formula & case & theory & remark & change in transition-state energy from the clean surface, with both energies relative to the gas [eV] \\
\hline
surface step Si2Cl6* → SiCl2SiCl3* + Cl* on the Ni termination of δ-Ni2Si(100) (cell axes b < a < c) covered beforehand with 3.8 CO per nm² & periodic surface cell of 1.05 square nanometres & RPBE//rev-vdW-DF2 & the layer rearranges into a higher form than its reference, and a lower one may exist; DFT didn't follow the whole path; it binds differently on the clean surface; the clean surface's value is doubtful & 0.93 \\
reaction chd* → cyclo[CH2CHCHCHCHCH]* + H* on Ir(111) precovered with 1.9 (Cp) per nm² & 1.61 nm² cell, chd: 1,3-cyclohexadiene & rev-vdW-DF2 & this method missed its lab check on clean surfaces' barriers; the layer has a lower arrangement that the search missed; the clean surface's cell may differ in width & 0.54 \\
Si2H6(ad) → 2 SiH3(ad) on Si-terminated Mo3Si(110), precovered with 7.4 Br per nm² & periodic surface cell of 1.35 square nanometres & optB88-vdW//rev-vdW-DF2 & the same calculation in rev-vdW-DF2 missed its lab check on clean surfaces' barriers; the saddle has no imaginary mode on a rigid slab; the layer rearranges into a higher form than its reference, and a lower one may exist; the saddle is mainly another motion than the bond's breaking; it binds differently on the clean surface; the clean surface's value is doubtful & 4.60 \\
SiH3CH3* → SiH2CH3* + H* on Si-terminated PtSi(011) (b < a < c) with 15.8 Si nm⁻² preadsorbed & periodic surface cell of 1.58 square nanometres & r2SCAN+rVV10//rev-vdW-DF2 & the same calculation in rev-vdW-DF2 missed its lab check on clean surfaces' barriers; the surface itself rearranges; the search may have missed a lower arrangement of the layer; it binds differently on the clean surface & 0.45 \\
the reaction CH3OH* → CH3* + OH* on Rh(111) precovered with 1.9 (MeCp) per nm² & 1.57 nm² cell & RPBE//rev-vdW-DF2 & it binds differently on the clean surface; the clean surface's cell may differ in width & 0.47 \\
Si2H6* → SiH3SiH2* + H* step on Co/Si-terminated CoSi(100) carrying 0.6 preadsorbed 1,4-diisopropyl-1,4-diazabutadiene (iPr-dad) ligands per nm² & 1.56 nm² cell, iPr-dad: 1,4-diisopropyl-1,4-diazabutadiene & optB88-vdW//rev-vdW-DF2 & the same calculation in rev-vdW-DF2 missed its lab check on clean surfaces' barriers; the clean surface's value is doubtful; the clean surface's cell may differ in width & -0.08 \\
Si2Cl6* → SiCl2SiCl3* + Cl* on I-precovered, Si-terminated NbSi2(10-12) (5.2 I/nm²) & periodic surface cell of 1.53 square nanometres & r2SCAN+rVV10//rev-vdW-DF2 & the same calculation in rev-vdW-DF2 missed its lab check on clean surfaces' barriers; DFT didn't follow the whole path; it binds differently on the clean surface & 0.87 \\
HCHO* → CH2* + O* on Ru(0001) precovered with 1.3 hfac nm⁻² & 1.59 nm² cell, hfac: hexafluoroacetylacetonate & rev-vdW-DF2 & this method missed its lab check on clean surfaces' barriers; the clean surface's cell may differ in width & -0.01 \\
reaction AlH3(N(CH3)3)* → AlH2(N(CH3)3)* + H* on Al-terminated θ-CuAl2(001) precovered with 1.1 hfac per nm² & 1.83 nm² cell, hfac: hexafluoroacetylacetonate & rev-vdW-DF2 & this method missed its lab check on clean surfaces' barriers; the clean surface's cell may differ in width & -0.45 \\
SiH3CH3* dissociation to SiH2CH3* + H* on the Si-terminated (011) surface of MnP-type RhSi, axes ordered b < a < c, with a precoverage of 12.6 Si per nm² & periodic surface cell of 1.58 square nanometres & optB88-vdW//rev-vdW-DF2 & the same calculation in rev-vdW-DF2 missed its lab check on clean surfaces' barriers; the search may have missed a lower arrangement of the layer; it binds differently on the clean surface & 0.68 \\
reaction Ru(acac)2(CO)2* → Ru(CH3C(O)CC(CH3)O)(acac)(CO)2* + H* on Al-terminated RuAl(100) precovered with 2.5 CH3 per nm² & 1.61 nm² cell, acac: acetylacetonate & RPBE//rev-vdW-DF2 & the barrier may be far too high, as the path may not begin at the reactant's lowest pose; the clean surface was searched harder than the layer & 0.39 \\
the reaction NiCp2* → Ni(Cp)* + (Cp)* on Ni/Si-terminated NiSi(111) precovered with 7.8 Ni per nm² & 1.54 nm² cell & rev-vdW-DF2 & this method missed its lab check on clean surfaces' barriers; it binds differently on the clean surface; the clean surface's value is doubtful & -2.72 \\